1. Ba2Au2In3 in C2/m, no. 12: r2SCAN 450 nm reflectance 51 %, 550 nm reflectance 60 %, 633 nm reflectance 63 %, 650 nm reflectance 63 %
2. Y8BTe4Se3 in R-3m, no. 166: r2SCAN+rVV10 450 nm reflectance 24 %, 550 nm reflectance 24 %, 633 nm reflectance 35 %, 650 nm reflectance 38 %
3. RhGa3 in Cmcm: r2SCAN 450 nm reflectance 52 %, 550 nm reflectance 51 %, 633 nm reflectance 50 %, 650 nm reflectance 50 %
4. Mg3NiAl3Ge2 in P-62m, no. 189: r2SCAN 450 nm reflectance 58 %, 550 nm reflectance 62 %, 633 nm reflectance 65 %, 650 nm reflectance 65 %
5. Y5In4Ga in P4/mmm: r2SCAN 450 nm reflectance 62 %, 550 nm reflectance 60 %, 633 nm reflectance 60 %, 650 nm reflectance 60 %
6. Sr2PdGa10 in I4/mmm, no. 139: r2SCAN 450 nm reflectance 58 %, 550 nm reflectance 58 %, 633 nm reflectance 58 %, 650 nm reflectance 57 %
7. Ir4PtAl5 in P4/mmm, no. 123: r2SCAN 450 nm reflectance 41 %, 550 nm reflectance 47 %, 633 nm reflectance 53 %, 650 nm reflectance 55 %
8. Ag4InSb in F-43m, no. 216: r2SCAN 450 nm reflectance 67 %, 550 nm reflectance 66 %, 633 nm reflectance 61 %, 650 nm reflectance 61 %